Simulation summary

Zn2Pt3V (P4/mmm), (001)-plane biaxial strain: +1.6% by LDA -> density of states within about 0.2 eV of the Fermi level 0.547 states/eV per atom
NbPt2Se4STe (Cm) by HSE -> density of states within about 0.2 eV of the Fermi level 0.150 states/eV per atom
V4CrMn (P4/mmm), -1.2% biaxial strain in the (100) plane by LDA -> density of states within about 0.2 eV of the Fermi level 0.786 states/eV per atom, energy relative to the unstrained cell 4.171 meV/atom, mean in-plane stress, positive in tension -5.418 GPa
Eu2Zn7Al (P-4m2) by HSE (remark: doubtful) -> density of states within about 0.2 eV of the Fermi level 0.470 states/eV per atom, spin polarisation near the Fermi level -1.47 %